At the r2SCAN+rVV10 level, BiTeO3F (space group P21) shows a net moment of 0.00 μB/atom.